hexagonal Fe2AsTe (space group P63/mmc, hexagonal) | PBEsol | net magnetic moment: 0.52 μB per atom
monoclinic Ag4Ge2S4TeSe (space group Cm, monoclinic), +1% (001) biaxial strain | LAK | calculated band gap: 1.09 eV